Simulation summary

a single Ta_Si defect 4.6 Å beneath the Si-terminated NiSi₂(111) surface was studied in rev-vdW-DF2 (remark: this method missed its lab check on pure metals), where its substitutional energy of Ta at the Si site (μ_Ta and μ_Si from the pure solids) equals 0.78 eV.
Within HSE06 at r2SCAN's lattice, an O-site vacancy next to substitutional Al on the Ga site (VO–AlGa) in indium gallium zinc oxide [P2/m, no. 10] (Ga and Zn ordered in rows, charge +2, C1 symmetry, local vibrational mode: the 2nd highest of 4) (remark: its lab check passed, but had no case like this; the structure may be metastable in r2SCAN) is found to have a harmonic frequency ω of 778 cm⁻¹.
The reaction Si-H* + HfCp2Me2 → Si-Hf(C5H5)2Me* + CH4 (HfCp2Me2 = bis(cyclopentadienyl)dimethylhafnium) on Si(100)-(2×1):H with one H per dimer atom (supercell area 1.18 nm², p_gas = 10 Pa) was studied in transition-state theory on r2SCAN+rVV10 (remark: not checked against measurements), where its Arrhenius-form activation energy for release of the gaseous product from the surface at 250 °C equals 0.07 eV, its log10 A (s⁻¹) for desorption of the gaseous product at 250 °C equals 12.6 and its log10 of the first-order rate constant for desorption of the gaseous product in s⁻¹ at 250 °C equals 11.9.
Within r2SCAN, V_O near the Al₂O₃/Ge(001) interface (3.4 Å into amorphous Al₂O₃ from interface 2, the lower (001) face of Ge against Al₂O₃, site bonded to 3 Al) (remark: one site in one model; one charge is only metastable; a nearby site is lower; a lower state of another sort isn't counted; includes a wider rearrangement of the stack; not converged with the cell's size; the same calculation in HSE06 missed its lab check) is found to have an E_t − E_v (+1/0), Ge of 0.66 eV.